DFT results

| Formula | System | Functional | Remark | Quadrupole interaction constant C_Q of the ⁷¹Ga nucleus [MHz] | Electric-field-gradient (EFG) asymmetry η |
|---|---|---|---|---|---|
| amorphous InGaZnO4 with a low mass density of 4.75 g cm⁻³ | Ga atom (neighbours O at 1.80, 1.83 and 1.89 Å; H at 1.57 Å; nearest metal Zn at 2.72 Å; 1.57 Å from the defect) at an O vacancy holding two H (charge 0; as two H on metals; the missing O was bonded to 2 In and 1 Ga; nearest metals Ga at 1.9 Å, In at 2.3 Å, In at 2.3 Å, In at 3.5 Å and Zn at 4.0 Å) | LAK on r2SCAN geometries | such values missed their lab check; a learned potential made the glass | 22.8 | 0.42 |